* the gas-phase dissociative electron attachment e⁻ + TiO(OH)2 → Ti(OH)2 + O⁻: r2SCAN-D4//ωB97X-D3(BJ) (remark: not checked against measurements) 0 K thermochemical limit for the reaction 5.59 eV
* C(CHCH3)CHCHCHCH ring adsorbed on Rh(111): r2SCAN+rVV10//rev-vdW-DF2 (remark: the same calculation in rev-vdW-DF2 missed its lab check on binding energies; the slab's lower magnetic state isn't used) harmonic-oscillator adsorption free energy at 10 Pa, 200 °C -2.70 eV, harmonic-oscillator adsorption free energy at 10 Pa, 300 °C -2.40 eV, harmonic-oscillator adsorption free energy at 10 Pa, 400 °C -2.09 eV
* Rh_3 adsorbed on Cl-covered α-cristobalite SiO2(101) (4.9 Cl/nm²), lowest-energy flat-lying configuration: r2SCAN+rVV10 (remark: the flat form may be barely stable, or a saddle) smallest Rh-Rh separation within the cluster 2.36 Å, min. distance to a surface chlorine atom 2.45 Å, Bader net charge on the supported cluster (positive = electron-deficient) 0.02 e, net spin magnetization of the cluster by Hirshfeld partitioning 3.0 μ_B, adhesion energy from a single-point free-cluster reference at the supported geometry (positive if bound) 1.24 eV
* hydrogen transfer from adsorbed CH3NCH2 to the Si-terminated TiSi(210) surface (b < c < a setting) to form adsorbed CH3NCH: optB88-vdW//rev-vdW-DF2 (remark: the same calculation in rev-vdW-DF2 missed its lab check) activation barrier relative to the adsorbed reactant 0.77 eV, transition-state level on the energy profile, with the gas-phase reactant as zero -0.89 eV
* Ti3Ni4 in R-3, r2SCAN structure: HSE06 areal ballistic conductance for transport normal to the (0001) plane 0.522 ×10¹⁵ S/m², areal ballistic conductance for transport normal to the (10-10) plane 0.381 ×10¹⁵ S/m², areal ballistic conductance for transport normal to the (11-20) plane 0.379 ×10¹⁵ S/m², areal ballistic conductance for transport normal to the (10-11) plane 0.494 ×10¹⁵ S/m²
* V_O + 2H defect complex in low-density amorphous InGaZnO4 (5.24 g cm⁻³), mean across sites: HSE06 (remark: a learned potential made the glass; not checked against measurements) lowest barrier for a single H hop between metal atoms, charge state 0 0.77 eV, lowest single-hop energy barrier to rearrangement of two cation-bound H into one cation-bound H and an OH group at net charge 0 1.70 eV, min. single-hop barrier (2 metal-bound H → H2, charge 0) 1.40 eV
* amorphous InZnO_x (In/Zn = 1/3), O atom (bonded to 1 In and 2 Zn; to 2 In and 2 Zn without the defect; 1.74 Å from the defect) at an O vacancy (charge +2; the missing O was bonded to 1 In and 3 Zn; nearest metals Zn at 1.7 Å, In at 2.0 Å, Zn at 2.6 Å, Zn at 3.1 Å and Zn at 3.2 Å): HSE06 on r2SCAN geometries (remark: such values missed their lab check; a learned potential made the glass) C_Q(¹⁷O) 5.01 MHz
* Ti + Rb system (two neutral atoms in free space), most stable electronic state found, E = 0 for the dissociated atoms: scalar-relativistic r2SCAN (remark: not checked against measurements; r2SCAN's free Ti atom has a configuration that isn't the lowest in CCSD(T)) pair interaction energy at an interatomic distance of 2.8 Å -0.278 eV